First-principles data

Q: What does DFT-HSE06 give for a Te-for-O substitution in baddeleyite-type HfO$_{2}$ (O site type: 3 × Hf at mean 2.08 Å, spin polarization 0 μB at q = 0 and 1 μB at q = -1) (remark: such energies were too low in their lab check)?
A: The vertical photoionization energy (electron release from charge -1) is 1.25 eV.